First-principles data

- Ag4ZnGa3 (Immm): r2SCAN bulk resistivity times mean free path along the axis where the product is largest 13.3 ×10⁻¹⁶ Ω m²
- Ba<sub>2</sub>TiNbO<sub>6</sub> (No. 225): HSE06 calculated energy gap 0.00 eV
- Y<sub>3</sub>TaO<sub>7</sub> (No. 63): r2SCAN hole effective mass along [100] 1.0 m0, hole effective mass along the c axis 2.8 m0, hole effective mass along b 2.9 m0
- C<sub>2</sub>H<sub>6</sub>MnO<sub>6</sub> (No. 14): r²SCAN+U+rVV10 compression modulus 25 GPa
- AgMgVO4 (I-4): HSE06 calculated energy gap 4.13 eV
- KVBr<sub>4</sub> (No. 2): r²SCAN+U+rVV10 hole mass m<sub>h</sub> along the layers 2.3 m0, hole DOS mass m<sub>dh</sub> 2.6 m0, valence band effective density of states N<sub>v</sub> at 300 K 1.1e+20 cm^-3, VB1–VB2 splitting in the spin channel of the VBM 0.21 eV, magnitude of the VBM offset between spin channels 0.31 eV
- Nb12InSb3 (Pmmm): r2SCAN elastic tensor component C<sub>44</sub> 52.3 GPa, elastic tensor component C<sub>55</sub> 49.4 GPa, elastic tensor component C<sub>66</sub> 52.0 GPa
- CaSnP (P4/nmm): r²SCAN+rVV10 density of states at the Fermi energy 0.23 per eV per atom